Computed values

crystal	symmetry	system	theory	remark	result
gas-phase reaction Sr(iPr-amd)2 + H2O → Sr(OH)(iPr-amd) + HiPr-amd	-	iPr-amd: N,N'-diisopropylacetamidinato	transition-state theory on ωB97M-V//PBE0-D3(BJ)	not checked against measurements; the saddle lies below the separated products; the reactants first form a complex; the barrier from the reactants' complex may be much higher; at the collision or kT/h limit	log10 of the rate per molecule in s⁻¹ at a co-reactant partial pressure of 100 Pa and 400 °C 6.9
monoclinic hafnium zirconate (HfZrO$_{4}$)	Pc, no. 7	Zr vacancy paired with a H interstitial defect, alloy with ordered site occupancies, energetically preferred defect structure taken separately for each charge	DD-r2SCAN	not checked against measurements	lowest principal elastic dipole moment at charge -3 and E$_{F}$ = E$_{v}$ (positive sign: defect expands the lattice) 2.7 eV; intermediate principal value of the elastic dipole tensor (positive = expansive) for charge state -3, Fermi level at the VBM 11.6 eV; largest principal value of the elastic dipole tensor in charge state -3 with the Fermi level at the VBM (positive for lattice expansion) 14.8 eV
O-vacancy defect near the interface of an amorphous HfO$_{2}$ film on amorphous InGa$_{3}$Zn$_{2}$O$_{8}$	-	d = 5.0 Å from interface 2 into a-InGa$_{3}$Zn$_{2}$O$_{8}$, first shell 2 Ga / 1 In	HSE	one site in one model	net spin moment, q = +1 1 μ_B; min. Ga-In distance across vacancy (charge state +1) 3.61 Å; Hirshfeld spin on the main spin-bearing atom, Ga, q = +1 0.45 μ_B
the gas-phase reaction La(NMe2)3 + H2O → La(NMe2)2(OH) + HNMe2	-	-	ωB97M(2)//PBE0-D3(BJ)	not checked against measurements	reaction enthalpy ΔH$_{r}$ at T = 298 K -72.5 kJ mol⁻¹
clean Si(111)-2×2 with adatoms	-	band of the symmetric Si-H stretch of SiH3 bonded to Si (one mode per cell) at the reacting site after the step SiH4(g) → SiH3* + H* (at an adatom and the nearest rest atom (bare Si and bare Si)), 1.5 nm² surface cell	GGA-PBEsol	not checked against measurements; the product may have lower forms	absolute IR intensity A per cell (E-field perpendicular to the surface) 16 km/mol
surface step MoF$_{6}$* + SiH$_{3}$* → MoF$_{5}$* + SiH$_{3}$F* on the silicon-terminated (112) face of tetragonal MoSi$_{2}$	-	-	RPBE//rev-vdW-DF2	the saddle is only one stage's, and another may be higher; DFT didn't follow the whole path	transition-state energy relative to the separately adsorbed reactants 1.68 eV
cyclo[C(CH3)CH2CH2CHCH] adsorbed on Ir(211)	-	-	RPBE//rev-vdW-DF2	the same calculation in rev-vdW-DF2 missed its lab check	ΔE$_{f}$ [CH$_{4}$(g)/H$_{2}$(g) reference] 5.15 eV
SiC	P63mc	cleavage through a sheet of interstitial H in the (0001) plane, 4H polytype, 24.4 H per nm² or 2 per primitive cell of the plane, neutral cell, cut between atomic planes 1.89 Å apart, with Si outermost on one side and C on the other	r²SCAN	not checked against measurements; the guests by themselves already part the crystal	critical cleavage stress σ$_{c}$ for rigid separation 0.35 GPa; relative change in peak traction with respect to the pure crystal -99.4 %